Calculated properties

| Crystal | Symmetry | Theory | Magnetic moment [μB/atom] |
|---|---|---|---|
| Li2CeCu2Si2 | No. 166 | r2SCAN+rVV10 | 0.00 |